## Pb₃Li₁₄Cs₂O₁₄ [No. 71]
r2SCAN results
slope of E_g versus pressure: 62.3 meV/GPa
theoretical volume deformation potential of the band gap a_V: -4.95 eV
theoretical dE_g^dir/d ln V: -4.80 eV
incompressibility K: 79.5 GPa

## MoSi2-type Al₂Os
r2SCAN results
slope of E_g versus pressure: 1.8 meV/GPa
theoretical volume deformation potential of the band gap a_V: -0.37 eV
theoretical dE_g^dir/d ln V: -2.13 eV
incompressibility K: 206 GPa

## LaSeF [No. 62]
r²SCAN+rVV10 results
slope of E_g versus pressure: 18.0 meV/GPa
theoretical volume deformation potential of the band gap a_V: -1.12 eV
incompressibility K: 62.2 GPa

## C₂₄H₄₂As₂Br₂Pd [No. 2]
r²SCAN+rVV10 results
slope of E_g versus pressure: 23.0 meV/GPa
theoretical volume deformation potential of the band gap a_V: -0.26 eV
theoretical dE_g^dir/d ln V: -0.93 eV
incompressibility K: 11.4 GPa

## V₄CaO₁₀ [No. 25]
r²SCAN+U results
slope of E_g versus pressure: -27.4 meV/GPa
theoretical volume deformation potential of the band gap a_V: 1.14 eV
theoretical dE_g^dir/d ln V: 1.00 eV
slope of ln(magnetic moment) vs. ln(volume): 0.22
incompressibility K: 41.7 GPa

## C₇H₃Cl₂NO₄ [No. 2]
r²SCAN+rVV10 results
slope of E_g versus pressure: -132 meV/GPa
theoretical volume deformation potential of the band gap a_V: 1.73 eV
theoretical dE_g^dir/d ln V: 1.81 eV
incompressibility K: 13.1 GPa

## SmAsTe [No. 62]
r²SCAN+rVV10 results
remark: 4f levels left out
slope of E_g versus pressure: -1.8 meV/GPa
theoretical volume deformation potential of the band gap a_V: 0.12 eV
theoretical dE_g^dir/d ln V: -0.39 eV
incompressibility K: 70.3 GPa

## Ba₂PdP₂O₈ [No. 12]
r2SCAN results
slope of E_g versus pressure: 19.5 meV/GPa
theoretical volume deformation potential of the band gap a_V: -1.27 eV
theoretical dE_g^dir/d ln V: -1.27 eV
incompressibility K: 65.0 GPa